First-principles data

Task: estimate the PBEsol on HSE06 geometries result for B on Si's site next to O on C's site in 4H-SiC in P63mc (4H polytype, charge 0, spin 1/2, on the hexagonal site of C and the quasi-cubic site of Si, about Cs symmetry, nucleus: Si with 4 C at 1.88 to 1.90 Å, 3.06 Å from the atom with the most spin, mean of 2 alike) (remark: the isotropic part lacks core polarization).
Answer: isotropic ²⁹Si hyperfine coupling a -40.1 MHz and axial ²⁹Si hyperfine coupling b (A∥ = a + 2b) -1.99 MHz

Q: What does r2SCAN on HSE06 geometries give for the Cr interstitial in diamond cubic Si (charge +1, spin 5/2, about Td symmetry, nucleus: Si with 4 Si at 2.33 to 2.42 Å and 1 Cr at 2.47 Å, 2.47 Å from the atom with the most spin, mean of 4 alike) (remark: the isotropic part lacks core polarization)?
A: The isotropic ²⁹Si hyperfine coupling a is 6.55 MHz and the axial ²⁹Si hyperfine coupling b (A∥ = a + 2b) is 0.92 MHz.

Task: estimate the r2SCAN on HSE06 geometries result for interstitial N in beta-Si3N4 in P63/m (charge -2, spin 1/2, about C1 symmetry, nucleus: Si with 5 N at 1.75 to 1.89 Å, 1.83 Å from the atom with the most spin) (remark: this charge is never the stable one; the isotropic part lacks core polarization).
Answer: isotropic ²⁹Si hyperfine coupling a 10.1 MHz and axial ²⁹Si hyperfine coupling b (A∥ = a + 2b) -2.56 MHz

Q: What does r2SCAN on HSE06 geometries give for substitutional Zr on the Si site neighboring an O-site vacancy in quartz (O2Si) in P3_221, no. 154 (charge -1, spin 1/2, about C1 symmetry, nucleus: Si with 4 O at 1.58 to 1.63 Å, 3.27 Å from the atom with the most spin) (remark: the isotropic part lacks core polarization)?
A: The isotropic ²⁹Si hyperfine coupling a is -18.9 MHz and the axial ²⁹Si hyperfine coupling b (A∥ = a + 2b) is -1.07 MHz.